First-principles data

formula  symmetry  system  theory  remark  result
orthorhombic AuCu₅Zn₂  No. 55  neutral Zn vacancy (VZn), 32-site supercell  r²SCAN  -  electronic density of states near the Fermi level (within about 0.4 eV) 0.285 states/eV per atom
cubic V₆IrNi  No. 200  substitutional Co on the Ni site (Co_Ni), site fraction 1/4  HISS  -  electronic density of states near the Fermi level (within about 0.4 eV) 0.577 states/eV per atom
monoclinic NaTi₇Al₄N₄  No. 6  two solute atoms near each other  PBEsol  -  electronic density of states near the Fermi level (within about 0.4 eV) 0.469 states/eV per atom
orthorhombic Hf₄Bi₅Sb₃  No. 42  -  HSE12s+SOC  doubtful  electronic density of states near the Fermi level (within about 0.4 eV) 0.305 states/eV per atom
rhombohedral Pt₃B₂  No. 167  substitutional N on the B site (NB), site fraction 1/16  PBEsol  -  electronic density of states near the Fermi level (within about 0.4 eV) 0.217 states/eV per atom
tetragonal Ta₄GaP  No. 124  substitutional Al on the Ga site (AlGa), site fraction 1/4  r²SCAN  -  electronic density of states near the Fermi level (within about 0.4 eV) 0.503 states/eV per atom
rock-salt gallium telluride  -  substitutional B on the Te site (BTe), site fraction 1/16  mBEEF  -  electronic density of states near the Fermi level (within about 0.4 eV) 0.350 states/eV per atom
trigonal Ta₂TiSiC₄  No. 156  substitutional Sc on the Ta site (ScTa) (site 1 of 2), site fraction 1/8  r²SCAN+SOC  -  electronic density of states near the Fermi level (within about 0.4 eV) 0.264 states/eV per atom
monoclinic Sc₃Ni₇P₄  No. 12  neutral Ni vacancy (VNi) (site 1 of 4), 28-site supercell  r²SCAN  -  electronic density of states near the Fermi level (within about 0.4 eV) 0.578 states/eV per atom
orthorhombic La₂RhNi₈Al  No. 65  neutral La vacancy (VLa), 36-site supercell  PBEsol  -  electronic density of states near the Fermi level (within about 0.4 eV) 1.190 states/eV per atom
monoclinic La₂NiAgZn  No. 11  -  PBEsol  -  electronic density of states near the Fermi level (within about 0.4 eV) 0.793 states/eV per atom; modulus of rigidity (Hill average) 14.63 GPa; VRH-averaged elastic modulus E 40.55 GPa; VRH Poisson's ratio 0.386
rhombohedral Th₃Pt₄  No. 148  -  MS-PBEl  -  electronic density of states near the Fermi level (within about 0.4 eV) 0.639 states/eV per atom
monoclinic Hf₁₅Te₁₁Br  No. 8  -  PBEsol  -  electronic density of states near the Fermi level (within about 0.4 eV) 0.526 states/eV per atom
Mn2Ir2Ni5  C2/m  -  PBEsol  -  electronic density of states near the Fermi level (within about 0.4 eV) 1.318 states/eV per atom; spin polarisation of the electronic states near the Fermi level 20.65 %; highest spin magnetic moment among all atomic sites 2.630 μ_B
monoclinic Y₃Ir₂Ga₉  No. 12  substitutional In on the Ga site (InGa) (8-fold site), site fraction 1/18  optPBE-vdW  -  electronic density of states near the Fermi level (within about 0.4 eV) 0.301 states/eV per atom
tetragonal La₂AgCu₃Al₄  No. 115  -  HISS  -  electronic density of states near the Fermi level (within about 0.4 eV) 0.488 states/eV per atom